Computed values

r²SCAN run on AlN (aluminum nitride) (P6_3mc), B4 structure, compression ∥ [0001], uniaxial stress state finished: (V − V0)/V0 at 9% strain in compression = -4.4 %, (V − V0)/V0 at 9.5% strain in compression = -4.6 %, (V − V0)/V0 at 10% strain in compression = -4.7 %